PBEsol predicts that ScNbO4 (P-4m2) (at 6 GPa) has a volume per atom of 10 Å3/atom.
PBE+D3(BJ) gives TaMo$_3$S$_6$Se$_2$ (Imm2, no. 44) a volume per atom of 18 Å3/atom.